First-principles data

SrH$_2$S$_2$, 2D sheet, 2L, θ = 180°, H atop S | LDA | ionization potential (IP): 5.23 eV